## Pt2CoFe3 in P2/m
r2SCAN results
DOS within ~0.4 eV of EF: 0.496 states/eV per atom
spin polarisation near the Fermi level: -49.43 %
largest local magnetic moment (spin contribution): 3.111 μ_B

## TaHfO4 in P2/m
rev-vdW-DF2 results
DOS within ~0.4 eV of EF: 0.628 states/eV per atom

## SrPt2GeSi in P4/nmm
LAK results
remark: doubtful: the cells may differ in a second way, such as a distortion that only some of them made, so their differences needn't come from the stated change
DOS within ~0.4 eV of EF: 0.433 states/eV per atom

## CdAgCuAuSc4 in R-3m, 2/2 superlattice
optPBE-vdW results
DOS within ~0.4 eV of EF: 0.976 states/eV per atom

## A15 GaV3
r2SCAN results
DOS within ~0.4 eV of EF: 1.167 states/eV per atom
spin polarisation near the Fermi level: -20.65 %
largest local magnetic moment (spin contribution): 0.473 μ_B

## Sn2Ru in I4/mcm
AM05 results
DOS within ~0.4 eV of EF: 0.688 states/eV per atom

## ordered Fe3Al0.5Ga0.5 in P4/mmm, 1/1 superlattice
r2SCAN results
DOS within ~0.4 eV of EF: 0.730 states/eV per atom
spin polarisation near the Fermi level: -51.16 %
largest local magnetic moment (spin contribution): 2.526 μ_B

## AgCuCo2W2Ti2 in Pm, 1/1 superlattice
BEEF-vdW results
DOS within ~0.4 eV of EF: 0.824 states/eV per atom

## AlGaNi2Co2Ti2 in P-4m2
PBEsol results
DOS within ~0.4 eV of EF: 0.882 states/eV per atom

## Fe6AlCd in Pm-3, 1 + 1 superlattice
r2SCAN results
DOS within ~0.4 eV of EF: 0.713 states/eV per atom
spin polarisation near the Fermi level: -52.14 %
largest local magnetic moment (spin contribution): 2.790 μ_B

## Al2PtPdY4 in Pmm2, 2/2 superlattice
r2SCAN+rVV10 results
DOS within ~0.4 eV of EF: 0.840 states/eV per atom

## CdNb2Ti in P42/mmc
r2SCAN-L results
DOS within ~0.4 eV of EF: 1.256 states/eV per atom

## Ni3PdGe2 in P4mm
r2SCAN results
DOS within ~0.4 eV of EF: 0.258 states/eV per atom

## NiSi in Pmmn
r2SCAN results
DOS within ~0.4 eV of EF: 0.260 states/eV per atom

## Sr2AlInSn3 in C2/m, 2 + 2 superlattice
PBEsol results
DOS within ~0.4 eV of EF: 0.405 states/eV per atom

## Cd2TeSSe4 in C2/m, 2 + 2 superlattice
LDA results
remark: doubtful: the k-mesh, or the interpolation on it, may be too coarse
DOS within ~0.4 eV of EF: 0.199 states/eV per atom

## WMoB2O8 in P-4, 1/1 superlattice
rSCAN results
DOS within ~0.4 eV of EF: 0.239 states/eV per atom
spin polarisation near the Fermi level: 79.35 %
largest local magnetic moment (spin contribution): 1.399 μ_B

## CoFeZr4 in I422
HSE06 results
DOS within ~0.4 eV of EF: 0.638 states/eV per atom

## AuAg in Pmma, 1/1 superlattice
HISS results
remark: doubtful: the k-mesh, or the interpolation on it, may be too coarse
DOS within ~0.4 eV of EF: 0.202 states/eV per atom

## ordered Ta2.5Nb2.5Mn in Pmma, 2/2 superlattice
PBEsol results
DOS within ~0.4 eV of EF: 0.997 states/eV per atom

## Mo3NbTa2 in R-3m
r2SCAN results
DOS within ~0.4 eV of EF: 0.710 states/eV per atom

## Ag2BaGe2 in I4/mmm
r2SCAN results
DOS within ~0.4 eV of EF: 0.353 states/eV per atom

## ordered Sn3Te0.5Se0.5 in Pmmm, 1/1 superlattice
PBEsol results
remark: doubtful
DOS within ~0.4 eV of EF: 0.457 states/eV per atom

## PtSiGe in P4/mmm, 2/2 superlattice
OFR2 results
DOS within ~0.4 eV of EF: 0.348 states/eV per atom